First-principles data

PBEsol run on Zr2Cu4ZnAl (P-3m1) (remark: without LO-TO splitting) finished: highest-frequency Γ mode without LO–TO splitting = 323 1/cm
PBEsol run on SrPdZnAl2 (I4mm) (remark: without LO-TO splitting) finished: highest-frequency Γ mode without LO–TO splitting = 281 1/cm
PET-OMat-S+D3(BJ) (machine-learned potential) run on PtSSe (C2/m), (100)-plane biaxial strain: +1.2% (remark: without LO-TO splitting) finished: highest-frequency Γ mode without LO–TO splitting = 324 1/cm
PBEsol run on hcp Li (P6₃/mmc) (remark: without LO-TO splitting) finished: highest-frequency Γ mode without LO–TO splitting = 308 1/cm